{"compound": "La3FeAlS7", "space_group": "P63", "method": "r2SCAN and HSE06", "strongest infrared line [cm-1]": 258, "strongest infrared line's intensity [km/mol]": 998, "total infrared intensity [km/mol]": 6216, "highest polar longitudinal frequency [cm-1]": 495}
{"compound": "YGaTeO6", "space_group": "#163", "system": "temp. 600 K", "method": "r2SCAN", "frequency below which heat is carried (50%) [cm-1]": 72, "frequency below which heat is carried (90%) [cm-1]": 197}
{"compound": "iron phosphate", "space_group": "#33", "method": "r2SCAN+U", "mean on site force constant (Fe) [N/m]": 366, "mean on site force constant (P) [N/m]": 990, "mean on site force constant (O) [N/m]": 357}
{"compound": "Sr5Sn2P6", "space_group": "#55", "method": "r2SCAN + SOC", "remark": "The undoped crystal's own electrons and holes change the coefficient by 10 μV/K or more up to 10¹⁸ per cm³ at 600 K and up to 10¹⁹ at 900 K, and the second set's often at heavier doping and lower temperature too. Those values, of which some even have their sign reversed, hang on the gap, and on giving electrons and holes the same relaxation time. r2SCAN usually makes a gap too narrow. HSE06 gives these bands a gap of 1.02 eV", "undoped Seebeck coefficient with scattering by density of states (600 K) [μV/K]": -534, "undoped Seebeck coefficient with scattering by density of states (900 K) [μV/K]": -358}